DFT results

Q: What does DFT (LDA) give for ScPtAgZn(1 1 0) (F4̄3m) (11.3 Å thick layer) (remark: doubtful: it includes the strain energy of another functional's geometry)?
A: The surface energy is 1.44 J m-2.